Computed values

reaction Ir(CH2CHCHCH2)(Cp)* → Ir(cyclo[CCHCHCHCH])(CH2CHCHCH2)* + H* on Ir(100); harmonic transition-state theory on RPBE//rev-vdW-DF2 (remark: an adsorbate's ring lies on the surface, and has nearly left its metal); log10(k_rev/s⁻¹) at 300 °C, per site at unit coverages: -19.0
dissociation of adsorbed HCOOH to adsorbed COOH and H on Ru(0001) with 2.5 preadsorbed acetylacetonate ligands per nm², 1.59 nm² cell, acac: acetylacetonate; harmonic transition-state theory on RPBE//rev-vdW-DF2 (remark: the saddle is mainly another motion than the bond's breaking); log10(k_rev/s⁻¹) at 300 °C, per site at unit coverages: -1.8
the reaction N2O* → NO* + N* on Mo(110) precovered with 8.9 Cl per nm², 1.12 nm² cell; harmonic transition-state theory on RPBE//rev-vdW-DF2 (remark: the layer rearranges into a higher form than its reference, and a lower one may exist); log10(k_rev/s⁻¹) at 300 °C, per site at unit coverages: -0.5; log10 of the reactive sticking probability at 300 °C, assuming no blocking by the layer: -10.2
O2* → 2 O* on O-precovered Rh(211) (7.5 O/nm²), supercell area of 1.07 nm²; harmonic transition-state theory on r2SCAN+rVV10//rev-vdW-DF2 (remark: the same calculation in rev-vdW-DF2 missed its lab check on clean surfaces' barriers; the layer rearranges into a higher form than its reference, and a lower one may exist; no saddle, as the path falls straight to the products; the slab's lower magnetic state isn't used); log10(k_rev/s⁻¹) at 300 °C, per site at unit coverages: -0.3